HfZrTiSSe5 (P1) by BEEF-vdW -> energy of mixing from Hf2ZrSSe5 and ZrTi2SSe5 in the Cm structure 5.698 meV/atom